{"formula": "the (112)[1-10] symmetric tilt grain boundary in C11b MoSi2", "case": "pulled along its normal at 0 K with the lateral lattice held, 42-site bicrystal 4.5 Å across at its narrowest with boundaries 14 Å apart, 450 eV cutoff, strain counted from the clean bicrystal's length", "xc": "r2SCAN", "distance between the Mo-Si neighbours that the load stretches most (at 0% strain) [Å]": 2.75, "radius of the largest void, to the nearest nucleus (at 0% strain) [Å]": 2.3}